compound & symmetry & case & theory & remark & result \\
\hline
diamond-cubic Si & Fd-3m & Si-vacancy-assisted migration of Si-site In, 1- charge state & r²SCAN & In r2SCAN, at the lowest form, the triplet lies only +0.02 eV from the closed shell before it relaxes, and it has a path only in the smaller cell & migration barrier (in all three dimensions) 2.16 eV \\
Sn3F8 & P21/c & F vacancy, site 4e at 0.27 0.69 0.46, in the growth that favours it most & r²SCAN+rVV10 with HSE06 band edges & further charges may be stable & formation energy with Fermi level in mid gap 0.86 eV \\
CuAu-ordered InGaP2 & - & O at the P position (OP) & r²SCAN with HSE06 band edges & further charges may be stable & zero phonon line (hole capture at charge -1) 0.99 eV; relaxation energy (hole capture at charge -1) 0.38 eV; mean phonon energy (hole capture at charge -1) 23 meV; lower bound on the Huang Rhys factor (hole capture at charge -1) 16.9; classical barrier to nonradiative capture (hole capture at charge -1) 0.24 eV; emission peak if radiative (hole capture at charge -1) 0.60 eV \\
MoSe1.767Te0.233 & P63/mmc & random alloy & r²SCAN+rVV10 & - & energy of formation -0.70 eV/atom \\
tetragonal Mg5SeS4 & I4/mmm & S monovacancy (VS), Wyckoff position 4e at (0, 0, 0.1) & r²SCAN with HSE06 band edges & further charges may be stable & emission width at 300 K (hole capture at charge +1) 0.51 eV \\
antifluorite Na2Se & Fm-3m & interstitial Cu, in the growth that favours it most & r²SCAN+rVV10 with HSE06 band edges & further charges may be stable & formation energy with Fermi level in mid gap 1.76 eV \\
orthorhombic KCaF3 & Pnma & Ca self-interstitial (Ca_i) & HSE06 & further charges may be stable & transition level above valence band (+2/0) 8.08 eV; transition level below conduction band (+2/0) 0.89 eV \\
orthorhombic BaMnS2(1 0 0) & Cmcm & BaMnS2-terminated, with BaMnS2 beneath, from the bulk band edges & r²SCAN+rVV10 & - & electron affinity 2.72 eV \\
Ca3AlN3 & P21/c & (001) surface, ending in Ca over N, from the bulk band edges & r²SCAN & - & ionization energy 2.75 eV \\
BaCu2P4 & Fddd & (001) surface, ending in half a plane of Ba over 2 P & r²SCAN & - & tensile surface stress averaged over directions 0.3 N/m \\
Ag2ZrF6 & P42/mnm & (110) surface, ending in F over 2 F, from the bulk band edges & HSE06 & - & electron affinity 3.85 eV \\
hexagonal Sc3Ru3GeP2(10-10) & P-62m & Sc-terminated, with P beneath & r²SCAN & - & surface energy 2.22 J/m2 \\
johannsenite (CaMnSi2O6) & - & (0 1 0) face, terminated by 2 O, with Ca beneath, from the bulk band edges & r²SCAN+U & - & electron affinity 2.01 eV \\
tetragonal MgHgCd2Se4 & I-42m & Li at the Mg position (LiMg) & DD-RSH-CAM & - & transition level above valence band (+1/-1) 0.76 eV; transition level below conduction band (+1/-1) 1.35 eV \\
monoclinic InGa2Sb3 & Cc & Ni at the Ga position (NiGa), site at 0.0 0.42 -0.0, multiplicity 4, Wyckoff letter a & r²SCAN+rVV10 with HSE06 band edges & - & unpaired electrons (charge 0) 1; unpaired electrons (charge -1) 2 \\
face-centered cubic Ir & - & dilute Rh solute & r²SCAN & it replaces Ir & heat of solution from its element -0.09 eV; heat of solution at saturation 0.02 eV; change of volume -0.5 Å³ per solute atom; strongest binding with a neighbouring vacancy -0.04 eV \\